V_O near the orthorhombic Hf0.5Zr0.5O2(100)/amorphous SiO2 interface, interface 2, 0.4 Å deep in orthorhombic Hf0.5Zr0.5O2, 1 bonds to Hf and 1 to Zr | HISS (remark: one site in one model; shallow levels aren't counted) | q_stable at EF = E_VBM of orthorhombic Hf0.5Zr0.5O2: 2 e | favored charge state at EF = EC of orthorhombic Hf0.5Zr0.5O2: 0.00 e